Computed values

When TbBi2O4Br (space group P4/mmm) (600 K) is calculated with DFT-r2SCAN, the median phonon group velocity (heat-carrying modes, κ_max direction) is 2.0 km s⁻¹ and the median lifetime of phonons carrying heat along the best-conducting direction is 7.1 ps. When holes in Ga2AlSb3 (space group I-4m2) is calculated with r²SCAN + spin-orbit coupling (remark: The undoped crystal's own electrons and holes change the coefficient by 10 μV/K or more up to 10¹⁹ per cm³ at 900 K, and the second set's often at heavier doping and lower temperature too. Those values hang on the gap, and on giving electrons and holes the same relaxation time. r2SCAN usually makes a gap too narrow. HSE06 gives these bands a gap of 0.96 eV), the S (900 K, doping 1e+18 cm⁻³) is 140 uV/K, the S (900 K, doping 1e+19 cm⁻³) is 358 uV/K, the S (900 K, doping 1e+20 cm⁻³) is 189 uV/K and the S (900 K, doping 1e+21 cm⁻³) is 78 uV/K.